Simulation summary

RuIr2NiAl4 (space group P4mm) by GGA-PBEsol => volume 13 Å³ per atom
ScNa2SbSe3S (space group Pm, #6) by PET-OMat-S+D3(BJ) (machine-learned potential) => volume 23 Å³ per atom
TiZr2SiO8 (space group Pm, #6) by HSE => volume 12 Å³ per atom
Ag6TiZr2Hf3 (space group Cmm2, #35) by GGA-PBEsol => volume 19 Å³ per atom
SrCaAu2Zn2 (space group P-3m1) by GGA-PBEsol => volume 23 Å³ per atom
Al2Zn2Ca (space group P4/nmm, #129) by r²SCAN => volume 19 Å³ per atom
In4GaAs5 (space group I-4m2) by GGA-PBEsol => volume 27 Å³ per atom
Ta4W5 (space group I4/mmm, #139) by EAM (force field) => volume 17 Å³ per atom